Simulation summary

* SrSbAs (space group Cmcm): r2SCAN+rVV10 formation energy -0.9 eV/atom
* Cs2PdBr4 (space group I4/mmm, #139): r2SCAN+rVV10 formation energy -1.4 eV/atom
* Tl3FeCl5 (space group I4/mcm, #140): r²SCAN formation energy -1.2 eV/atom
* NiMnO2 (space group R-3m): GGA-PBE formation energy -1.0 eV/atom
* FeCl2·2H2O (space group Immm, #71): HSE06+D3 formation energy -1.2 eV/atom; vs observed: FeCl2(H2O)2 (C2/m): formation enthalpy = -955 kJ/mol (298 K)
* Ba2Fe5O8(BO3) (space group P3): HSE06 formation energy -2.2 eV/atom
* GaF3 (space group R-3c, #167), spin polarization neglected: r2SCAN+U formation energy -2.9 eV/atom; vs observed: GaF3 (hexagonal, R-3c): formation enthalpy = -1163 kJ/mol
* AgCu3TiS4 (space group P-43m, #215): GGA-PBE formation energy -0.6 eV/atom
* sulvanite Cu3NbS4 (space group P-43m, #215): r²SCAN formation energy -0.7 eV/atom
* BaFe2O4·H2O (space group P1, #1): GGA-PBE formation energy -1.6 eV/atom
* layered LiTiO2 (space group R-3m), no spin: r²SCAN formation energy -2.8 eV/atom
* TlCu(CN)2 (space group P4/mmm, #123): r²SCAN formation energy 0.3 eV/atom